MACE-MPA-0+D3(BJ) (machine-learned potential) run on cubic La2AsN (Fd-3m, #227) finished: shear modulus (Hill average) = 37.86 GPa, Young's modulus (Hill average) = 97.72 GPa, highest zone-centre vibration of the computed cell = 262.2 cm⁻¹, energy relative to the P4/mmm order = -247.6 meV/atom, Poisson's ratio (Hill average) = 0.290, longitudinal speed of sound in a polycrystal = 4.386 km/s
PBEsol run on Al4GeO4 (Cmc21) finished: median energy of the optical transitions = 5.693 eV
HSE06 run on BaCa2Sn (Cmcm), -0.8% biaxial strain in the (001) plane finished: volume = 40.3 Å³/atom
r2SCAN run on tetragonal Ti2RuNiBi2 (I-42d, #122) finished: hole mass (harmonic mean over directions) = 0.652 m_e